Simulation summary

Within r²SCAN, rhombohedral Zr5S8 in R-3m is found to have a formation energy of -1.85 eV/atom.

monoclinic VTi2C2 in C2/m was studied in r²SCAN, where its formation energy equals -0.76 eV/atom.

Within r²SCAN, a randomly substituted solid solution of Sc0.5Hf0.5CoGe in Pnma is found to have a formation energy of -0.65 eV/atom.

Within r²SCAN, a random alloy of NiAl0.5Zn0.5 in Pm-3m is found to have a formation energy of -0.46 eV/atom.